Simulation summary

PBEsol on r2SCAN geometries predicts that the recoil ejection of F from the surface of HF-dosed hydroxylated monoclinic HfO2(-111) slab with 2.3 terminal and 2.3 bridging OH nm⁻² and 0.8 HF nm⁻² (primary knock-on atom F, 0.16 Å deeper than the outermost atom, 1 F–Hf bond to the slab, directed along the normal toward vacuum, 1.31 nm² cell, 0 K) (remark: not checked against measurements) has a frozen-atom removal energy (to take neutral F far away with every atom frozen) of 7.45 eV.